Computed values

DFT (r2SCAN) gives the Si-Sr pair (Si_Hf–Sr_Hf) in ordered Hf0.5Zr0.5O2 in No. 7 (polar orthorhombic phase, Hf and Zr in alternate (001) planes, charge -2, C1 symmetry, local vibrational mode: the 2nd highest of 3) (remark: its lab check passed, but had no case like this) an isotopic shift Δν in the harmonic approximation (³⁰Si relative to ²⁸Si at the Si atom of the defect) of -8.1 1/cm.

DFT (r2SCAN) gives C on O's site next to Ga on Zr's site in monoclinic ZrO2 in P21/c (charge +2, at a 3-fold site of O, C1 symmetry, local vibrational mode: the 2nd highest of 2, mainly a stretch of O-C) (remark: its lab check passed, but had no case like this) a harmonic vibrational frequency shift on substituting ¹³C for the defect's ¹²C of -28.6 1/cm and a harmonic wavenumber shift Δν for ¹⁸O-for-¹⁶O substitution at one oxygen atom 1.34 Å from the defect's carbon of -20.1 1/cm.

DFT (r2SCAN) predicts that the Li-Mn pair (Li_Ga–Mn_Ga) in GaN (charge 0, Cs symmetry, local vibrational mode: the 7th highest of 7, in a phonon gap) (remark: its lab check passed, but had no case like this) has a harmonic isotope shift for ⁷Li → ⁶Li substitution at the defect Li site of 25.3 1/cm.

DFT (r2SCAN) gives the F-H pair (F_O–H_i) in bixbyite Y2O3 (charge 0, C1 symmetry, local vibrational mode: the highest of 3) a H→D isotope shift of the defect's harmonic vibrational frequency of -351.6 1/cm and a ν(H)/ν(D) (harmonic, H → D at the defect) of 1.399.

DFT (r2SCAN) gives the N-Sc pair (N_O–Sc_Hf) in HfO2 in No. 29 (charge +3, at a 3-fold site of O, C1 symmetry, local vibrational mode: the highest of 2) (remark: its lab check passed, but had no case like this) an isotopic shift in harmonic frequency on replacing the defect's ¹⁴N with ¹⁵N of -22.9 1/cm.

DFT (r2SCAN) gives interstitial H in ZrSiO4 in I41/amd (charge +1, C1 symmetry, local vibrational mode: the 2nd highest of 4, a bend or wag of H across its bond to O) a harmonic wavenumber shift Δν for ¹⁸O-for-¹⁶O substitution at one oxygen atom 1.00 Å from the defect's hydrogen of -3.2 1/cm.

DFT (r2SCAN) gives the N-S pair (N_O–S_O) in ZnO (charge +2, C1 symmetry, local vibrational mode: the 2nd highest of 4, shared by the defect's S and N, in a phonon gap) (remark: its lab check passed, but had no case like this) an isotopic shift in harmonic frequency on replacing the defect's ¹⁴N with ¹⁵N of -5.0 1/cm and a harmonic isotope shift for ³²S → ³⁴S at the S atom of the defect of -1.4 1/cm.

DFT (r2SCAN) gives the Al-vacancy pair (Al_Ga–V_Ga) in InGaZnO4 in No. 10 (Ga and Zn ordered in rows, charge -3, C1 symmetry, local vibrational mode: the highest of 2 found about its light atoms, mainly a stretch of O-Al) (remark: its lab check passed, but had no case like this) a harmonic wavenumber shift Δν for ¹⁸O-for-¹⁶O substitution at one oxygen atom 1.75 Å from the defect's aluminum of -29.5 1/cm.

DFT (r2SCAN) predicts that P on Ge's site next to interstitial O in zinc-blende SiGe in F-43m (an ordered alloy, charge +1, Cs symmetry, local vibrational mode: the 5th highest of 7) has an isotopic shift Δν in the harmonic approximation (³⁰Si relative to ²⁸Si at a site 1.60 Å from the O of the defect) of -3.9 1/cm.

DFT (r2SCAN) gives the Cl-H pair (Cl_Te–H_i) in CdTe (charge 0, Cs symmetry, local vibrational mode: the 3rd highest of 4, a bend or wag of H across its bonds to Cd and Cd) a H→D isotope shift of the defect's harmonic vibrational frequency of -128.5 1/cm and a ν(H)/ν(D) (harmonic, H → D at the defect) of 1.402.

DFT (r2SCAN) predicts that the Mg-O pair (Mg_Ga–O_P) in GaP (charge -2, Cs symmetry, local vibrational mode: the highest of 4) has an isotopic shift in harmonic frequency when the defect's ¹⁶O is replaced by ¹⁸O of -28.7 1/cm.

DFT (r2SCAN) gives the N-vacancy pair (N_O–V_La) in hexagonal La2O3 (charge +4, at a 4-fold site of O, C1 symmetry, local vibrational mode: the highest of 6) (remark: its lab check passed, but had no case like this) an isotopic shift in harmonic frequency on replacing the defect's ¹⁴N with ¹⁵N of -34.4 1/cm.

DFT (r2SCAN) gives Si on Ge's site next to interstitial Li in diamond-cubic Ge in Fd-3m (at the measured lattice, charge +1, C2v symmetry, local vibrational mode: the 6th highest of 6, shared by the defect's Si and Li) a harmonic isotope shift for ⁷Li → ⁶Li substitution at the defect Li site of 3.9 1/cm and an isotopic shift Δν in the harmonic approximation (³⁰Si relative to ²⁸Si at the Si atom of the defect) of -7.3 1/cm.